## TaVGe (space group Imma)
MS0 results
density of states within about 0.2 eV of the Fermi level: 0.614 states/eV per atom